Computed values

Crystal & Symmetry & Theory & Result \\
\hline
Ge2 La5 Ni1 & No. 55 & r²SCAN & average QTAIM charge of La 1.12 e; average QTAIM charge of Ni -1.74 e; average QTAIM charge of Ge -1.92 e \\
K1 Pd1 Rb1 Se2 & No. 44 & r2SCAN+rVV10 & average QTAIM charge of Rb 0.77 e; average QTAIM charge of K 0.80 e; average QTAIM charge of Pd 0.05 e; average QTAIM charge of Se -0.80 e \\
C16H14BrNO4 & P21 & r2SCAN+rVV10 & average QTAIM charge of C 0.31 e; average QTAIM charge of H 0.08 e; average QTAIM charge of O -1.17 e; average QTAIM charge of N -1.27 e; average QTAIM charge of Br -0.06 e \\
K4 Pa3 Se8 U1 & No. 166 & r2SCAN+rVV10 & average QTAIM charge of K 0.79 e; average QTAIM charge of Pa 1.87 e; average QTAIM charge of U 1.76 e; average QTAIM charge of Se -1.32 e \\
HfFe4P12 & Im-3 & r²SCAN & average QTAIM charge of Hf 1.97 e; average QTAIM charge of Fe 0.25 e; average QTAIM charge of P -0.25 e \\
Li4Co3Fe(PO4)4 & Pm & r2SCAN+U & average QTAIM charge of Li 0.91 e; average QTAIM charge of Co 1.48 e; average QTAIM charge of Fe 1.53 e; average QTAIM charge of P 3.86 e; average QTAIM charge of O -1.56 e \\
Ag1 Ca2 Ga1 N1 & No. 11 & r²SCAN & average QTAIM charge of Ca 1.35 e; average QTAIM charge of Ag -0.97 e; average QTAIM charge of Ga 0.15 e; average QTAIM charge of N -1.88 e \\
Au2 Cu3 Zn6 & No. 44 & r²SCAN & average QTAIM charge of Cu -0.04 e; average QTAIM charge of Au -0.70 e; average QTAIM charge of Zn 0.26 e \\
O6 Sr2 Ti1 Zr1 & No. 225 & r²SCAN & average QTAIM charge of Sr 1.64 e; average QTAIM charge of Zr 2.62 e; average QTAIM charge of Ti 2.37 e; average QTAIM charge of O -1.38 e \\
Hf2 Te3 & No. 12 & r2SCAN+rVV10 & average QTAIM charge of Hf 1.57 e; average QTAIM charge of Te -1.05 e \\
Er1 Na1 O2 & No. 166 & r²SCAN & average QTAIM charge of Na 0.86 e; average QTAIM charge of Er 2.11 e; average QTAIM charge of O -1.48 e \\
Ag4 Ga8 La1 & No. 139 & r²SCAN & average QTAIM charge of La 1.44 e; average QTAIM charge of Ag -0.34 e; average QTAIM charge of Ga -0.01 e \\
Pd6 Sb2 Sc1 & No. 12 & r²SCAN & average QTAIM charge of Sc 1.61 e; average QTAIM charge of Pd -0.37 e; average QTAIM charge of Sb 0.30 e \\
Gd1 Sb2 & No. 64 & r2SCAN+rVV10 & average QTAIM charge of Gd 1.54 e; average QTAIM charge of Sb -0.77 e \\
La4Cu3Sb8 & P-4m2 & r2SCAN+rVV10 & average QTAIM charge of La 1.51 e; average QTAIM charge of Cu -0.16 e; average QTAIM charge of Sb -0.69 e \\
Cu1 Pu1 Rb1 Te3 & No. 63 & r2SCAN+rVV10 & average QTAIM charge of Rb 0.80 e; average QTAIM charge of Cu 0.19 e; average QTAIM charge of Pu 1.60 e; average QTAIM charge of Te -0.86 e \\
Ac1 Cs1 O3 Pd1 & No. 12 & r²SCAN & average QTAIM charge of Cs 0.81 e; average QTAIM charge of Pd 0.73 e; average QTAIM charge of Ac 2.22 e; average QTAIM charge of O -1.25 e \\
Au4 Mg1 Pt1 & No. 15 & r²SCAN & average QTAIM charge of Mg 1.65 e; average QTAIM charge of Pt -0.41 e; average QTAIM charge of Au -0.31 e \\
Li8 O6 Th1 & No. 148 & r²SCAN & average QTAIM charge of Li 0.88 e; average QTAIM charge of Th 2.61 e; average QTAIM charge of O -1.61 e \\
C1 Li1 O7 P1 Sn1 & No. 11 & r²SCAN & average QTAIM charge of Li 0.92 e; average QTAIM charge of Sn 2.71 e; average QTAIM charge of C 2.32 e; average QTAIM charge of P 3.91 e; average QTAIM charge of O -1.41 e \\
Hg5CrO6 & C2/c & r2SCAN+U & average QTAIM charge of Hg 0.71 e; average QTAIM charge of Cr 2.18 e; average QTAIM charge of O -0.96 e \\
Be1 H1 Na2 P1 & No. 11 & r²SCAN & average QTAIM charge of Na 0.83 e; average QTAIM charge of Be 1.58 e; average QTAIM charge of P -2.35 e; average QTAIM charge of H -0.89 e \\
BaZn2(PO4)2 & P21/c & r²SCAN & average QTAIM charge of Ba 1.72 e; average QTAIM charge of Zn 1.40 e; average QTAIM charge of P 3.88 e; average QTAIM charge of O -1.53 e \\
Ga2 Ir2 La1 Y1 & No. 164 & r²SCAN & average QTAIM charge of La 1.59 e; average QTAIM charge of Y 1.74 e; average QTAIM charge of Ir -1.70 e; average QTAIM charge of Ga 0.03 e \\
Ga1 In1 Sc1 Zr1 & No. 99 & r²SCAN & average QTAIM charge of Sc 1.28 e; average QTAIM charge of Zr 0.94 e; average QTAIM charge of In -0.96 e; average QTAIM charge of Ga -1.26 e \\
LiI7 & P-1 & r2SCAN+rVV10 & average QTAIM charge of Li 0.90 e; average QTAIM charge of I -0.13 e \\
Ag1 Au1 Ca1 Si2 & No. 119 & r²SCAN & average QTAIM charge of Ca 1.43 e; average QTAIM charge of Ag -0.30 e; average QTAIM charge of Au -0.94 e; average QTAIM charge of Si -0.10 e \\
KNaCe2S4 & Imma & r2SCAN+rVV10 & average QTAIM charge of K 0.79 e; average QTAIM charge of Na 0.88 e; average QTAIM charge of Ce 1.88 e; average QTAIM charge of S -1.36 e \\
Ag3 In1 & No. 59 & r²SCAN & average QTAIM charge of Ag -0.14 e; average QTAIM charge of In 0.43 e \\
N1 O2 Sr1 Ta1 & No. 9 & r²SCAN & average QTAIM charge of Sr 1.60 e; average QTAIM charge of Ta 2.81 e; average QTAIM charge of O -1.38 e; average QTAIM charge of N -1.65 e \\
Cu4 Sc5 Zn1 & No. 123 & r²SCAN & average QTAIM charge of Sc 1.49 e; average QTAIM charge of Cu -1.51 e; average QTAIM charge of Zn -1.38 e \\
C$_{24}$H$_{34}$Cl$_{2}$N$_{4}$NiO$_{4}$P$_{2}$S$_{4}$ & No. 2 & r2SCAN+rVV10 & average QTAIM charge of N -1.49 e; average QTAIM charge of H 0.07 e; average QTAIM charge of Ni 0.76 e; average QTAIM charge of C 0.18 e; average QTAIM charge of P 3.34 e; average QTAIM charge of O -1.37 e \\